Calculated properties

## WSSe bilayer, AbA AbA stacked, layers Se-W-S (lower) and S-W-Se (upper) counted from the bottom, under +2% biaxial strain, stacking listed bottom to top, anions in uppercase
r2SCAN+rVV10 results
remark: not checked against measurements
total energy minus that of the AbA BcB stacking sequence: 76.48 meV per unit cell
interlayer distance between facing atomic planes: 3.713 angstrom